First-principles data

1. Al2SnSi3O11 (P1): rVV10 cell volume per atom 13.6 Å^3/atom
2. CaZr2Ni2 (I4/mmm): DFT-PBEsol cell volume per atom 19.7 Å^3/atom